compound & symmetry & functional & computed band gap E$_{g}$ [eV] & observed \\
\hline
wurtzite zinc monosulfide & No. 186 & DD-RSH-CAM with spin-orbit coupling & 4.12 & band gap 3.91 eV (2H, 2 K, gap at Gamma) \\
MgZnO2 & P3m1 & DFT-r2SCAN & 2.31 & Mg0.5Zn0.5O (alloy): band gap 4.5 eV (film) \\